{"compound": "monoclinic zirconium dioxide", "space_group": "P21/c, #14", "system": "gold incorporated on the zirconium sublattice (Au_{Zr}), charge +2, spin 1/2, about C1 symmetry, nucleus: Au with 6 O at 1.96 to 2.07 Å, part of the defect, 2.89 Å from the atom with the most spin", "method": "r²SCAN on HSE06 geometries", "∫(ρ↑ − ρ↓) dV over the atom's Voronoi cell [electrons]": -0.004}
{"compound": "α-aluminum oxide", "system": "chromium incorporated on the aluminum sublattice (Cr_{Al}), charge +1, spin 1, about C1 symmetry, nucleus: Al with 6 O at 1.83 to 2.01 Å, 2.83 Å from the atom with the most spin, mean of 2 alike", "method": "PBEsol on HSE06 geometries", "∫(ρ↑ − ρ↓) dV over the atom's Voronoi cell [electrons]": 0.003}